{"compound": "bare Ru(0001) against amorphous Si3N4 having 4.3 NH2 and 4.3 NH sites per nm²", "system": "initial uptake of bis(ethylcyclopentadienyl)ruthenium after the inhibitor (dimethylamino)trimethylsilane (100 Pa; a full layer wherever it stays), p_precursor = 10 Pa", "method": "transition-state theory on rev-vdW-DF2//r²SCAN+rVV10 (no better than guessing on published processes)", "remark": "this method missed its lab check on sticking probabilities; first steps on ideal surfaces, not a film's selectivity; one patch of a glass that a learned potential made; the slab has a lower form; this approach missed its lab check on selectivity; uptake on Ru(0001) is rough; uptake on Si3N4 is rough", "log10[uptake rate on Ru(0001) / uptake rate on Si3N4] at 150 °C": 17.4, "log10[uptake rate on Ru(0001) / uptake rate on Si3N4] at 250 °C": 14.0, "log10[uptake rate on Ru(0001) / uptake rate on Si3N4] at 350 °C": 11.6}